Formula; Space group; System; Theory; Remark; Result; lab value
HfV3O8; Pmmm; -; PBE+U; -; net magnetization 0.25 μB/atom; -
NaLiSrGeS₄; I4̄; -; PET-OMAD-S (machine-learned potential); -; formation enthalpy -1.23 eV per atom; -
SnSiO₄; Cmmm; -; WC; -; "computed widest DOS gap near the Fermi level EF 2.007 eV; computed energy separation between the highest filled and lowest empty states 2.007 eV"; -
SnSeS(110) slab; Imma; 5.4 Å thick film; LDA; doubtful: it includes the strain energy of another functional's geometry; surface energy 0.43 J m⁻²; -
Re₄As₆S₃; R3m; vanadium replacing rhenium (next to 3 As, 3 Re and 3 S), 1-in-8 replacement; PBEsol; -; "unit-cell edge length a 7.002 Å; cell length c 16.95 Å; doped-site bond distance d_avg, averaged over the 9 nearest neighbours 2.540 Å; relative variation of the volume per atom -0.125 %"; -
alpha-Al2O3; R-3c; (0001) surface, 4.4 Å film; rigid-ion Morse (force field); -; surface energy 2.81 J m⁻²; Al2O3 (R-3c): mean surface energy = 1 J/m² (from equilibrium with liquid nickel, sessile drop)
GeSc₂Te₄; I4̄m2; Pb_{Sc} defect (site 2 of 2), dopant: Pb, 25%; PBE; -; "unit-cell edge length a 6.041 Å; cell length c 11.85 Å; doped-site bond distance d_avg, averaged over the 6 nearest neighbours 3.170 Å; relative variation of the volume per atom 4.966 %"; -
InGaAs₂; C2; -; PBE; -; volume per atom 26.6 Å3/atom; -
ScSbO₄; I4̄; Cd_{Sc} defect, 1-in-8 replacement; r2SCAN; -; "unit-cell edge length a 6.028 Å; cell length c 8.530 Å; doped-site bond distance d_avg, averaged over the 4 nearest neighbours 2.123 Å; relative variation of the volume per atom -3.039 %"; -
As₄Se₃S₃; -; nanosheet; PBEsol; doubtful: it includes the strain energy of another functional's geometry; formation enthalpy -0.06 eV per atom; -
CdHgSTe(112̄0) slab; R3m; 6.6 Å thick film; PBEsol; -; ionization potential (IP) 5.38 eV; -
YB₂C₂; P4/mbm; Ti_{Y} defect, 1-in-8 replacement; PBE; -; "unit-cell edge length a 5.340 Å; cell length c 3.513 Å; doped-site bond distance d_avg, averaged over the 16 nearest neighbours 2.651 Å; relative variation of the volume per atom -2.124 %"; -
ScAlN₂; P4/mmm; -; r2SCAN; -; computed Eg^dir 1.130 eV; -
Y₂SiGeO₇; Cm; -; TPSS; -; harmonic mean of the directional hole effective masses 2.895 m_e; -
chalcopyrite BeSnAs₂(110) slab; I4̄2d; 4.0 Å thick film; r2SCAN; -; electron affinity 4.33 eV; -
SnS₂(110) slab; I4̄2d; 11.7 Å thick film; WC; -; ionization potential (IP) 6.34 eV; SnS2 (P-3m1): ionisation energy = 6.44 eV (single crystal, 300 K, slight surface contamination, possible band bending, XPS)